Calculated properties

crystal, symmetry, theory, ΔEf [eV per atom]
BeMg2SeTe2, Imm2, r²SCAN, -0.92